DFT results

crystal, space group, case, functional, remark, result, experiment
monoclinic Zr₂TaC₂, "C2/c, No. 15", "neutral interstitial Zr, 30-atom host supercell", r2SCAN-L, -, density of electronic states g(E) within roughly 0.4 eV on either side of the Fermi level 0.375 states/eV per atom, -
SrGaAlSe4, P4/nbm, "(100) surface, 11.5 Å film", DFT-HSE06, -, CBM depth below vacuum 3.57 eV, -
Sc3SiSe2, Immm, "(001) surface, 11.5 Å film", MS-PBEl, -, density of electronic states g(E) within roughly 0.2 eV on either side of the Fermi level 0.401 states/eV per atom, -
Ti4MnIr, -, "(110) film, about 8 Å thick, with Cu for the outermost Ir", DFT-HSE06, -, computed band gap Eg 0.00 eV, -
SnTeS4, -, "neutral Sn vacancy in a sheet, 36-atom cell", rev-vdW-DF2, -, valence band maximum below the vacuum level 6.31 eV, -
monoclinic Sc₂NiCu₆ (100), "C2/m, No. 12", slab thickness = 10.9 Å, DFT-PBEsol, -, surface energy σ 1.97 J/m^2, -
cubic MgLa₃O, "Pm3̄m, No. 221", "neutral Mg on the La site, 40 atoms per supercell, pure elements as reference", DFT-HSE06, doubtful: it includes the strain energy of another functional's geometry, defect formation enthalpy ΔHf 0.88 eV, -
orthorhombic Sr₃As₂, "Immm, No. 71", -, DFT-HSE06, doubtful: it includes the strain energy of another functional's geometry, ΔEf -1.17 eV atom⁻¹, Sr3As2 (phase not stated): formation enthalpy -147.3 kcal/mol (298 K)
orthorhombic Mo₅RuPtAl, "Pmm2, No. 25", -, DFT-HSE06, -, density of electronic states g(E) within roughly 0.4 eV on either side of the Fermi level 0.450 states/eV per atom, -
trigonal ordered In₀.₂₅Al₀.₇₅As₀.₇₅Sb₀.₂₅ (112̄0), "P3m1, No. 156", slab thickness = 8.3 Å, N12-SX, -, valence band maximum below the vacuum level 5.33 eV, -
paramontroseite VO2, Pnma, "Nb substituting for V, 1 in 8", DFT-r2SCAN, -, density of electronic states g(E) within roughly 0.4 eV on either side of the Fermi level 0.402 states/eV per atom; spin polarisation near the Fermi level 99.98 %; M_tot per cell 8 μ_B; largest single-site spin moment (m_max) 1.168 μ_B, -
trigonal SrAl₂H₂ (112̄0), "P3̄m1, No. 164", slab thickness = 11.3 Å, vdW-DF-C09, doubtful: it includes the strain energy of another functional's geometry, surface energy σ 1.35 J/m^2, -
FeRh₂Al₈, -, "(001) slab, film thickness ~11 Å, plane indexed on the ordered lattice", HISS, not the ground state; doubtful, spin polarisation near the Fermi level 5.99 %, -
monoclinic BaSnNb₂O₈ (100), "C2/m, No. 12", slab thickness = 9.0 Å, vdW-DF3-opt2, -, valence band maximum below the vacuum level 6.22 eV, -
hexagonal Ru₂B₃, "P6₃/mmc, No. 194", "Ga-on-B substitution (6-fold site), 1 out of 24", DFT-r2SCAN, -, lattice constant a 2.933 Å; unit-cell edge length c 12.90 Å; average distance from the dopant site to its 6 nearest neighbors 2.333 Å; relative change in volume per atom 2.694 %, -
Al4P3As, Amm2, "neutral P vacancy (site 2 of 4), 32-atom cell", DFT-r2SCAN, doubtful, M_tot per cell 0.331 μ_B; largest single-site spin moment (m_max) 0.034 μ_B, -
monoclinic ordered MoSnSe₂.₅S₁.₅, "Pm, No. 6", -, r2SCAN+rVV10, -, crystal density 5.572 g/cm3; mean nearest-neighbour distance 2.513 Å; lattice constant a 6.505 Å; b-axis lattice constant 3.449 Å; unit-cell edge length c 12.24 Å; angle between the a and c axes of the conventional cell 92.42 deg, -
tetragonal Sc₂Ni₄GaGe₃, "P4̄m2, No. 115", "Zn-on-Ge substitution (4-fold site), 1 out of 12", DFT-r2SCAN, -, lattice constant a 3.855 Å; unit-cell edge length c 9.905 Å; average distance from the dopant site to its 4 nearest neighbors 2.420 Å; relative change in volume per atom -0.024 %, -
α-TeO₂, -, -, DFT-PBEsol, -, c44 30.65 GPa; Poisson's ratio (Voigt–Reuss–Hill average) 0.231, "C44 26.5 GPa (tetragonal 422, single crystal), Poisson's ratio 0.33"
tetragonal PdNi₄ (110), "I4/m, No. 87", slab thickness = 4.0 Å, DFT-r2SCAN, -, surface energy σ 2.48 J/m^2, -
Be2SeTe, P-4m2, "neutral Be interstitial, 32-atom cell, from the pure elements", DFT-r2SCAN, -, defect formation enthalpy ΔHf 4.52 eV, -
K₂NaScF₆, -, "(100) slab, thickness of about 12 Å, with substitution of the outermost F by H", HISS, -, CBM depth below vacuum 1.15 eV, -
tetragonal CrMnAl₂, "P4mm, No. 99", -, r2SCAN+rVV10, -, cell volume per atom 12.3 Å^3/atom, -
cubic Cs₂FeNiC₆N₆, "Fm3̄m, No. 225", "neutral Cs vacancy defect, 32-atom host supercell", PBEsol+U, -, M_tot per cell 5.001 μ_B; largest single-site spin moment (m_max) 1.815 μ_B, -